{"compound": "cubic ZrTi", "space_group": "Pm3̄m", "method": "GGA-PBE", "density of states within about 0.2 eV of the Fermi level [states/eV per atom]": 2.196, "mean Fermi velocity [10⁵ m/s]": 3.029}
{"compound": "tetragonal Ti₂CuAl", "space_group": "P4/mmm", "system": "-1% biaxial strain in the (001) plane", "method": "GGA-PBE", "density of states within about 0.2 eV of the Fermi level [states/eV per atom]": 1.010}
{"compound": "hexagonal Ni₂In", "space_group": "P6₃/mmc", "method": "MS2", "remark": "doubtful", "density of states within about 0.2 eV of the Fermi level [states/eV per atom]": 0.665}
{"compound": "monoclinic TaPtS₄", "space_group": "P2/m", "system": "at 0.5 GPa", "method": "PBE+D3(BJ)", "density of states within about 0.2 eV of the Fermi level [states/eV per atom]": 0.577}
{"compound": "Ti₂CSn MAX phase", "space_group": "P6₃/mmc", "method": "GGA-PBE", "density of states within about 0.2 eV of the Fermi level [states/eV per atom]": 0.473}
{"compound": "orthorhombic Cu₂Al₃", "space_group": "Immm", "system": "-0.8% uniaxial strain along [100]", "method": "GGA-PBEsol", "density of states within about 0.2 eV of the Fermi level [states/eV per atom]": 0.351, "energy relative to the unstrained cell [meV/atom]": 0.313, "uniaxial stress, positive in tension [GPa]": -0.566}
{"compound": "Ir3Ga", "space_group": "Pm-3m", "method": "LDA", "density of states within about 0.2 eV of the Fermi level [states/eV per atom]": 1.151, "mean Fermi velocity [10⁵ m/s]": 2.966}
{"compound": "orthorhombic Nb₃Mo₃PtAl", "space_group": "Pmm2", "system": "-2.25% biaxial strain in the (100) plane", "method": "GGA-PBEsol", "density of states within about 0.2 eV of the Fermi level [states/eV per atom]": 1.107, "energy relative to the unstrained cell [meV/atom]": 25.93, "mean in-plane stress, positive in tension [GPa]": -11.53}
{"compound": "A15 Ti₃Au", "system": "+0.8% biaxial strain in the (001) plane", "method": "r²SCAN", "density of states within about 0.2 eV of the Fermi level [states/eV per atom]": 0.914, "energy relative to the unstrained cell [meV/atom]": 1.471, "mean in-plane stress, positive in tension [GPa]": 2.264}
{"compound": "Co3Pd2Ni2", "space_group": "R3m", "method": "GGA-PBE", "density of states within about 0.2 eV of the Fermi level [states/eV per atom]": 1.310, "spin polarisation near the Fermi level [%]": -72.46, "largest spin moment on one atom [μB]": 1.864}
{"compound": "GaPbO2", "space_group": "P63/mmc", "method": "TPSS", "density of states within about 0.2 eV of the Fermi level [states/eV per atom]": 0.450}
{"compound": "hexagonal strontium digallide", "space_group": "P6/mmm", "method": "rSCAN", "density of states within about 0.2 eV of the Fermi level [states/eV per atom]": 0.393, "mean Fermi velocity [10⁵ m/s]": 5.993}